DFT results

Formula  Space group  Method  Occupied Co d-band center [eV]
WCoB  P-62m  r²SCAN+rVV10  -2.92
CoZnGe2  P4_2/mnm  r2SCAN  -2.66
Co2ZnGa4Ge  C2/m  r2SCAN  -2.36